Calculated properties

Compound; Method; Remark; Result
amorphous Nb11Ti11Zr9.4O68.5; r²SCAN+rVV10; "a learned potential made the glass; this method failed its lab check; its conductivities tend to be low"; Allen-Feldman thermal conductivity (600 K) 1.13 W/(m K)
amorphous Ti20.8Zr9.7Mg4.2O65.3; r²SCAN+rVV10; "a learned potential made the glass; this method failed its lab check; its conductivities tend to be low"; "Allen-Feldman thermal conductivity (100 K) 0.512 W/(m K); Allen-Feldman thermal conductivity (150 K) 0.758 W/(m K); Allen-Feldman thermal conductivity (200 K) 0.936 W/(m K); Allen-Feldman thermal conductivity (250 K) 1.06 W/(m K); Allen-Feldman thermal conductivity (400 K) 1.26 W/(m K); Allen-Feldman thermal conductivity (500 K) 1.32 W/(m K)"
amorphous Hf53La19Y19Si9 oxide; r²SCAN+rVV10; "a learned potential made the glass; this method failed its lab check; its conductivities tend to be low"; "Allen-Feldman thermal conductivity (100 K) 0.409 W/(m K); Allen-Feldman thermal conductivity (150 K) 0.556 W/(m K); Allen-Feldman thermal conductivity (200 K) 0.661 W/(m K); Allen-Feldman thermal conductivity (250 K) 0.735 W/(m K); Allen-Feldman thermal conductivity (400 K) 0.849 W/(m K); Allen-Feldman thermal conductivity (500 K) 0.884 W/(m K)"
amorphous Hf25.1Ti5.1Sc3.7O66; r²SCAN+rVV10; "a learned potential made the glass; this method failed its lab check; its conductivities tend to be low"; Allen-Feldman thermal conductivity (600 K) 1.03 W/(m K)
amorphous SiN:H (41.5 at.% Si, 53.5 at.% N and 5 at.% H, density 2.8 g/cm³); r²SCAN+rVV10; "a learned potential made the glass; this method failed its lab check; its conductivities tend to be low"; "Allen-Feldman thermal conductivity (100 K) 0.497 W/(m K); Allen-Feldman thermal conductivity (150 K) 0.811 W/(m K); Allen-Feldman thermal conductivity (200 K) 1.05 W/(m K); Allen-Feldman thermal conductivity (250 K) 1.24 W/(m K); Allen-Feldman thermal conductivity (400 K) 1.55 W/(m K); Allen-Feldman thermal conductivity (500 K) 1.66 W/(m K)"
amorphous boron-carbon-nitrogen (61 at.% B, 31 at.% C and 8 at.% N, density 1.539 g/cm³); r²SCAN+rVV10; "a learned potential made the glass; this method failed its lab check; its conductivities tend to be low"; Allen-Feldman thermal conductivity (600 K) 1.53 W/(m K)
amorphous Al29.1Si10.2O54N6.7; r²SCAN+rVV10; "a learned potential made the glass; this method failed its lab check; its conductivities tend to be low"; Allen-Feldman thermal conductivity (600 K) 1.65 W/(m K)
amorphous As5S85Se10; r²SCAN+rVV10; "a learned potential made the glass; this method failed its lab check; its conductivities tend to be low"; Allen-Feldman thermal conductivity (600 K) 0.144 W/(m K)
amorphous Ti17.1Ta14O69; r²SCAN+rVV10; "a learned potential made the glass; this method failed its lab check; its conductivities tend to be low"; Allen-Feldman thermal conductivity (600 K) 1.01 W/(m K)
amorphous germanium-tellurium-selenium (48 at.% Ge, 20 at.% Te and 32 at.% Se); r²SCAN+rVV10; "a learned potential made the glass; this method failed its lab check; its conductivities tend to be low"; "Allen-Feldman thermal conductivity (100 K) 0.166 W/(m K); Allen-Feldman thermal conductivity (150 K) 0.176 W/(m K); Allen-Feldman thermal conductivity (200 K) 0.180 W/(m K); Allen-Feldman thermal conductivity (250 K) 0.182 W/(m K); Allen-Feldman thermal conductivity (400 K) 0.185 W/(m K); Allen-Feldman thermal conductivity (500 K) 0.185 W/(m K)"
amorphous Si40.6O16N43.4; r²SCAN+rVV10; "a learned potential made the glass; this method failed its lab check; its conductivities tend to be low"; Allen-Feldman thermal conductivity (600 K) 1.65 W/(m K)
a-(Si0.8Zr0.2)O2; r²SCAN+rVV10; "a learned potential made the glass; the cells have voids; this method failed its lab check; its conductivities tend to be low"; Allen-Feldman thermal conductivity (600 K) 0.926 W/(m K)
amorphous Sn17.9Ge10.7Zn7.1O64.3; r²SCAN+rVV10; "a learned potential made the glass; this method failed its lab check; its conductivities tend to be low"; Allen-Feldman thermal conductivity (600 K) 0.859 W/(m K)
amorphous germanium-antimony-selenium-sulfur (39 at.% Ge, 12 at.% Sb, 27 at.% Se and 22 at.% S); r²SCAN+rVV10; "a learned potential made the glass; this method failed its lab check; its conductivities tend to be low"; Allen-Feldman thermal conductivity (600 K) 0.198 W/(m K)
amorphous Si36Al35Hf29 oxide; r²SCAN+rVV10; "a learned potential made the glass; this method failed its lab check; its conductivities tend to be low"; "Allen-Feldman thermal conductivity (100 K) 0.355 W/(m K); Allen-Feldman thermal conductivity (150 K) 0.514 W/(m K); Allen-Feldman thermal conductivity (200 K) 0.633 W/(m K); Allen-Feldman thermal conductivity (250 K) 0.721 W/(m K); Allen-Feldman thermal conductivity (400 K) 0.874 W/(m K); Allen-Feldman thermal conductivity (500 K) 0.926 W/(m K)"
amorphous Zn46In26Zr15Ga13 oxide; r²SCAN+rVV10; "a learned potential made the glass; this method failed its lab check; its conductivities tend to be low"; "Allen-Feldman thermal conductivity (100 K) 0.466 W/(m K); Allen-Feldman thermal conductivity (150 K) 0.614 W/(m K); Allen-Feldman thermal conductivity (200 K) 0.714 W/(m K); Allen-Feldman thermal conductivity (250 K) 0.782 W/(m K); Allen-Feldman thermal conductivity (400 K) 0.885 W/(m K); Allen-Feldman thermal conductivity (500 K) 0.915 W/(m K)"
amorphous Si23.2Zn8.7Ti4.3O63.8; r²SCAN+rVV10; "a learned potential made the glass; this method failed its lab check; its conductivities tend to be low"; Allen-Feldman thermal conductivity (600 K) 0.909 W/(m K)
amorphous germanium-antimony-sulfur (35 at.% Ge, 15 at.% Sb and 50 at.% S); r²SCAN+rVV10; "a learned potential made the glass; this method failed its lab check; its conductivities tend to be low"; "Allen-Feldman thermal conductivity (100 K) 0.166 W/(m K); Allen-Feldman thermal conductivity (150 K) 0.183 W/(m K); Allen-Feldman thermal conductivity (200 K) 0.192 W/(m K); Allen-Feldman thermal conductivity (250 K) 0.197 W/(m K); Allen-Feldman thermal conductivity (400 K) 0.203 W/(m K); Allen-Feldman thermal conductivity (500 K) 0.204 W/(m K)"
amorphous germanium-tellurium-selenium (48 at.% Ge, 29 at.% Te and 23 at.% Se); r²SCAN+rVV10; "a learned potential made the glass; this method failed its lab check; its conductivities tend to be low"; Allen-Feldman thermal conductivity (600 K) 0.185 W/(m K)
amorphous Ge36Se32Te32; r²SCAN+rVV10; "a learned potential made the glass; this method failed its lab check; its conductivities tend to be low"; Allen-Feldman thermal conductivity (600 K) 0.143 W/(m K)
amorphous Zn20.8Ga10.6Zr8.5In2.5O57.5; r²SCAN+rVV10; "a learned potential made the glass; this method failed its lab check; its conductivities tend to be low"; "Allen-Feldman thermal conductivity (100 K) 0.471 W/(m K); Allen-Feldman thermal conductivity (150 K) 0.620 W/(m K); Allen-Feldman thermal conductivity (200 K) 0.721 W/(m K); Allen-Feldman thermal conductivity (250 K) 0.790 W/(m K); Allen-Feldman thermal conductivity (400 K) 0.896 W/(m K); Allen-Feldman thermal conductivity (500 K) 0.928 W/(m K)"
amorphous In36.2Si3.1O60.6; r²SCAN+rVV10; "a learned potential made the glass; this method failed its lab check; its conductivities tend to be low"; Allen-Feldman thermal conductivity (600 K) 0.823 W/(m K)
amorphous Zr91Hf9 oxide; r²SCAN+rVV10; "a learned potential made the glass; this method failed its lab check; its conductivities tend to be low"; "Allen-Feldman thermal conductivity (100 K) 0.494 W/(m K); Allen-Feldman thermal conductivity (150 K) 0.715 W/(m K); Allen-Feldman thermal conductivity (200 K) 0.872 W/(m K); Allen-Feldman thermal conductivity (250 K) 0.981 W/(m K); Allen-Feldman thermal conductivity (400 K) 1.15 W/(m K); Allen-Feldman thermal conductivity (500 K) 1.20 W/(m K)"
amorphous germanium-tellurium (38 at.% Ge and 62 at.% Te); r²SCAN+rVV10; "a learned potential made the glass; this method failed its lab check; its conductivities tend to be low"; "Allen-Feldman thermal conductivity (100 K) 0.135 W/(m K); Allen-Feldman thermal conductivity (150 K) 0.140 W/(m K); Allen-Feldman thermal conductivity (200 K) 0.142 W/(m K); Allen-Feldman thermal conductivity (250 K) 0.143 W/(m K); Allen-Feldman thermal conductivity (400 K) 0.145 W/(m K); Allen-Feldman thermal conductivity (500 K) 0.145 W/(m K)"
amorphous Al17.8La13.9Hf6.9O61.4; r²SCAN+rVV10; "a learned potential made the glass; this method failed its lab check; its conductivities tend to be low"; Allen-Feldman thermal conductivity (600 K) 0.915 W/(m K)
amorphous Hf29.3Ti4O66.7; r²SCAN+rVV10; "a learned potential made the glass; this method failed its lab check; its conductivities tend to be low"; Allen-Feldman thermal conductivity (600 K) 1.03 W/(m K)
amorphous Sb32Si13Te55; r²SCAN+rVV10; "a learned potential made the glass; this method failed its lab check; its conductivities tend to be low"; Allen-Feldman thermal conductivity (600 K) 0.133 W/(m K)
amorphous Zn29.1Ge12.1Al2.2O56.6; r²SCAN+rVV10; "a learned potential made the glass; this method failed its lab check; its conductivities tend to be low"; "Allen-Feldman thermal conductivity (100 K) 0.436 W/(m K); Allen-Feldman thermal conductivity (150 K) 0.558 W/(m K); Allen-Feldman thermal conductivity (200 K) 0.637 W/(m K); Allen-Feldman thermal conductivity (250 K) 0.690 W/(m K); Allen-Feldman thermal conductivity (400 K) 0.773 W/(m K); Allen-Feldman thermal conductivity (500 K) 0.799 W/(m K)"
amorphous Si75Zr25 oxide; r²SCAN+rVV10; "a learned potential made the glass; this method failed its lab check; its conductivities tend to be low"; Allen-Feldman thermal conductivity (600 K) 0.884 W/(m K)
amorphous Zn21.7In16.9Sn4.8O56.6; r²SCAN+rVV10; "a learned potential made the glass; this method failed its lab check; its conductivities tend to be low"; Allen-Feldman thermal conductivity (600 K) 0.853 W/(m K)
amorphous gallium-germanium-tellurium-selenium (18 at.% Ga, 35 at.% Ge, 26 at.% Te and 21 at.% Se); r²SCAN+rVV10; "a learned potential made the glass; this method failed its lab check; its conductivities tend to be low"; "Allen-Feldman thermal conductivity (100 K) 0.171 W/(m K); Allen-Feldman thermal conductivity (150 K) 0.183 W/(m K); Allen-Feldman thermal conductivity (200 K) 0.187 W/(m K); Allen-Feldman thermal conductivity (250 K) 0.190 W/(m K); Allen-Feldman thermal conductivity (400 K) 0.192 W/(m K); Allen-Feldman thermal conductivity (500 K) 0.193 W/(m K)"
amorphous germanium-antimony-tellurium-selenium (16 at.% Ge, 19 at.% Sb, 22 at.% Te and 43 at.% Se); r²SCAN+rVV10; "a learned potential made the glass; this method failed its lab check; its conductivities tend to be low"; "Allen-Feldman thermal conductivity (100 K) 0.128 W/(m K); Allen-Feldman thermal conductivity (150 K) 0.134 W/(m K); Allen-Feldman thermal conductivity (200 K) 0.137 W/(m K); Allen-Feldman thermal conductivity (250 K) 0.138 W/(m K); Allen-Feldman thermal conductivity (400 K) 0.139 W/(m K); Allen-Feldman thermal conductivity (500 K) 0.140 W/(m K)"